| Formula | Symmetry | Case | Method | Remark | Surface energy per unit area [J m-2] |
|---|---|---|---|---|---|
| (111) Tl<sub>2</sub>Ge<sub>2</sub>O<sub>7</sub> surface | C2/m | - | r2SCAN | - | 0.93 |
| (11-20) CuBeAlSi<sub>2</sub>S<sub>7</sub> surface | P3<sub>1</sub> | - | r2SCAN | may be polar | 0.47 |
| (310) Y<sub>4</sub>RuAs<sub>3</sub> surface | Pm-3m | - | r2SCAN | perhaps lowered by a distortion | 0.83 |
| MnFe6CoRhPt | P4mm | (110) surface | r2SCAN | - | 2.28 |
| (111) CoNi surface | Pmma | - | PBEsol | - | 2.66 |
| (12-31) Hf<sub>6</sub>PtAlSb surface | P-6 | - | r2SCAN | - | 1.98 |
| (010) ZrNi<sub>2</sub>Be<sub>3</sub> surface | Cmmm | spin polarisation off | r2SCAN | - | 2.37 |
| Y3CoNi2Al3 | P-62m | (11-20) surface, no spin | PBEsol | - | 1.54 |